GeSi4C5 (Imm2) was studied in DFT-r2SCAN, where its density ρ equals 3.827 g/cm³, its mean nearest-neighbor separation equals 1.889 Å, its unit cell dimension a equals 3.109 Å, its lattice constant b equals 15.55 Å, its cell parameter along the c axis equals 4.396 Å and its mean Ge-site bond distance (CN = 4) equals 1.964 Å. Within DFT-r2SCAN, ordered CdS₀.₇₅Se₀.₂₅ (P3m1, #156) is found to have a density ρ of 4.946 g/cm³, a mean nearest-neighbor separation of 2.558 Å, a unit cell dimension a of 4.203 Å, a cell parameter along the c axis of 13.71 Å and a mean Cd-site bond distance (CN = 4) of 2.574 Å. LaIn₂BiTeS₃ (Pm, #6) was studied in DFT-r2SCAN, where its density ρ equals 5.486 g/cm³, its mean nearest-neighbor separation equals 2.864 Å, its unit cell dimension a equals 7.332 Å, its lattice constant b equals 4.300 Å, its cell parameter along the c axis equals 8.195 Å and its conventional unit cell angle β equals 110.2 degrees. BaPdPbSi₂ (I4mm, #107) was studied in DFT-r2SCAN, where its density ρ equals 7.195 g/cm³, its mean nearest-neighbor separation equals 2.754 Å, its unit cell dimension a equals 4.662 Å, its cell parameter along the c axis equals 10.77 Å and its mean Pb-site bond distance (CN = 5) equals 2.868 Å. Cs₆Au₂I₃Br (C2, #5) was studied in DFT-HSE06, where its density ρ equals 4.113 g/cm³, its mean nearest-neighbor separation equals 3.753 Å, its unit cell dimension a equals 9.355 Å, its lattice constant b equals 16.19 Å, its cell parameter along the c axis equals 9.348 Å and its conventional unit cell angle β equals 109.6 degrees. Within DFT-r2SCAN, RuCu₂ (I4/mmm, #139) is found to have a density ρ of 10.28 g/cm³, a mean nearest-neighbor separation of 2.535 Å, a unit cell dimension a of 2.535 Å, a cell parameter along the c axis of 11.47 Å and a mean Cu-site bond distance (CN = 12) of 2.581 Å. Zn6SnO8 (Fm-3m) was studied in DFT-r2SCAN, where its density ρ equals 6.646 g/cm³, its mean nearest-neighbor separation equals 2.104 Å, its unit cell dimension a equals 8.612 Å and its mean Zn-site bond distance (CN = 6) equals 2.155 Å. Within DFT-r2SCAN, Al4P3N (R3m) is found to have a density ρ of 2.499 g/cm³, a mean nearest-neighbor separation of 2.187 Å, a unit cell dimension a of 3.686 Å, a cell parameter along the c axis of 36.40 Å and a mean N-site bond distance (CN = 4) of 2.112 Å. Within DFT-r2SCAN, Ca₃GaAsO₃ (P6₃/mmc, #194) is found to have a density ρ of 3.220 g/cm³, a mean nearest-neighbor separation of 2.152 Å, a unit cell dimension a of 5.629 Å, a cell parameter along the c axis of 11.76 Å and a mean Ga-site bond distance (CN = 3) of 1.737 Å. RbSbO₂ (C2/c, #15) was studied in DFT-r2SCAN, where its density ρ equals 4.719 g/cm³, its mean nearest-neighbor separation equals 2.188 Å, its unit cell dimension a equals 7.999 Å, its lattice constant b equals 9.013 Å, its cell parameter along the c axis equals 5.586 Å and its conventional unit cell angle β equals 123.3 degrees. Within DFT-PBEsol, TiSe2 (Pnma) is found to have a density ρ of 6.427 g/cm³, a mean nearest-neighbor separation of 2.635 Å, a unit cell dimension a of 7.069 Å, a lattice constant b of 3.574 Å, a cell parameter along the c axis of 8.418 Å and a mean Ti-site bond distance (CN = 9) of 2.758 Å. In experiments on TiSe2 (hexagonal, P-3m1), the density is 5.26 g/cm³. Ta5Cu (Cmmm) was studied in DFT-r2SCAN, where its density ρ equals 15.74 g/cm³, its mean nearest-neighbor separation equals 2.764 Å, its unit cell dimension a equals 4.515 Å, its lattice constant b equals 13.33 Å, its cell parameter along the c axis equals 3.395 Å and its mean Cu-site bond distance (CN = 8) equals 2.795 Å. MnPt₂Ni₂ (C2/m, #12) was studied in DFT-r2SCAN (remark: not the ground state), where its density ρ equals 14.03 g/cm³, its mean nearest-neighbor separation equals 2.607 Å, its unit cell dimension a equals 8.315 Å, its lattice constant b equals 3.787 Å, its cell parameter along the c axis equals 5.910 Å and its conventional unit cell angle β equals 134.3 degrees. Within DFT-r2SCAN, Zr₂MoPd (Fm3̄m, #225) is found to have a density ρ of 8.714 g/cm³, a mean nearest-neighbor separation of 2.877 Å, a unit cell dimension a of 6.644 Å and a mean Zr-site bond distance (CN = 8) of 2.877 Å. ZrTi2B2 (I4/mmm) was studied in DFT-PBEsol, where its density ρ equals 5.535 g/cm³, its mean nearest-neighbor separation equals 2.189 Å, its unit cell dimension a equals 3.498 Å, its cell parameter along the c axis equals 10.23 Å and its mean Ti-site bond distance (CN = 8) equals 2.454 Å. Al4Te3SeAt4 (P1) was studied in r²SCAN+D3(BJ), where its density ρ equals 5.268 g/cm³, its mean nearest-neighbor separation equals 2.564 Å, its unit cell dimension a equals 8.175 Å, its lattice constant b equals 8.215 Å, its cell parameter along the c axis equals 8.546 Å and its avg. distance from Se to its 3 NNs equals 2.472 Å.